First-principles data

tetragonal Zr4W (I4/m) by rev-vdW-DF2 => DOS within ~0.2 eV of EF 1.255 states/eV per atom